Q: What does r2SCAN give for the Mg_Si–Si_N complex in beta-silicon nitride (q = -1, N site (3 × Si, 1.73 Å)) (remark: such values missed their lab check; the frozen core may make Si's shifts 10 to 20% too large)?
A: The initial-state Si 2p BE shift vs. pristine bulk (one atom at 3.2 Å from the defect center, lower-valued of 2 distinct environments there) is -1.10 eV, the initial-state Si 2p core-level binding energy shift relative to the pristine crystal for an atom 3.2 Å from the defect center (higher value of 2 inequivalent site types at that distance) is -0.92 eV and the initial-state Si 2p core-level shift ΔEB with respect to the perfect crystal for the atom at 3.3 Å from the defect centre is -0.90 eV.

Q: What does r2SCAN give for the C_i–O_i complex in 4H-silicon carbide (4H polytype, -2 charge state, C site with 4 Si neighbors at 1.88–1.90 Å) (remark: such values missed their lab check; the frozen core may make Si's shifts 10 to 20% too large)?
A: The initial-state Si 2p core-level shift ΔEB with respect to the perfect crystal for the atom at 3.3 Å from the defect centre is -1.23 eV and the initial-state Si 2p core-level shift ΔEB with respect to the perfect crystal for the atom at 4.0 Å from the defect centre is -1.04 eV.

Task: estimate the r2SCAN result for Ir_i in alpha-quartz silica (q = +3) (remark: such values missed their lab check; the frozen core may make Si's shifts 10 to 20% too large).
Answer: average initial-state Si 2p core-level shift (CLS, binding-energy scale) from pristine bulk for 2 atoms in the shell 2.8 Å from the defect center, lower in value of the shell's 2 environments 3.39 eV, initial-state ΔEB(Si 2p) w.r.t. perfect crystal (avg. of 2 atoms at r = 2.8 Å from defect center, higher-valued of 2 site types at this r) 3.52 eV and Si 2p binding-energy shift from the defect-free crystal in the initial-state approximation (average of 2 atoms 3.5 Å from the defect center) 2.77 eV